Within r2SCAN+U, tetragonal CaV4O9 (#85) is found to have a computed band gap of 2.33 eV.

Within HSE06 hybrid DFT, orthorhombic KNiSb (#63) is found to have a computed band gap of 0.00 eV.

cubic FeSnAs (#198) was studied in r2SCAN+rVV10, where its computed band gap equals 0.00 eV.

NiNbF8 (P-1) was studied in r2SCAN+U+rVV10, where its computed band gap equals 1.28 eV.

Within HSE06 hybrid DFT, PbSn6GeS8 (Cm) is found to have a computed band gap of 1.15 eV.

Within r2SCAN meta-GGA, monoclinic Ba2La2NbAs5 (#11) is found to have a computed band gap of 0.46 eV.

Within HSE06 hybrid DFT, tetragonal Y2MoO5 (#83) is found to have a computed band gap of 1.38 eV.

Within HSE06 hybrid DFT, triclinic Mn2GaAl(AsO4)4 (#2) is found to have a computed band gap of 3.69 eV.

orthorhombic Sc2VN3 (#71) was studied in r2SCAN meta-GGA, where its computed band gap equals 0.00 eV.

Within HSE06 hybrid DFT, rhombohedral Na3LiFe4O12 (#148) is found to have a computed band gap of 2.62 eV.

Within r2SCAN+rVV10, rhombohedral AgSnBr3 (#161) is found to have a computed band gap of 2.61 eV.

Within r2SCAN meta-GGA, Mg19SbC2ON7S2 (P63/mmc) is found to have a computed band gap of 1.20 eV.